Calculated properties

[r2SCAN meta-GGA] NdFeSi2 (Cmcm): highest spin magnetic moment μ_spin in any atom-centred sphere with 4f moments left out = 2.22 Bohr magnetons
[r2SCAN meta-GGA] hexagonal Ni₂P (#189): shear modulus G = 42.5 GPa, elastic modulus (E) = 119 GPa, Poisson ratio (ν) = 0.40, density = 7.54 g/cm^3, incompressibility K = 208 GPa, universal anisotropy index (5G_V/G_R + K_V/K_R − 6) = 0.24 [measured: density = 7.33 g/cm³ (300 K)]
[r2SCAN+rVV10 shifted to the HSE06 gap] Cs2ZnSe2 (Ibam): refractive index at 589 nm for light polarized along a = 2.15, refractive index for 589 nm light polarised parallel to the b-axis = 2.15, c-axis refractive index at 589 nm = 2.25
[r2SCAN meta-GGA] monoclinic Fe₂VS₄ (#8): compression modulus = 74 GPa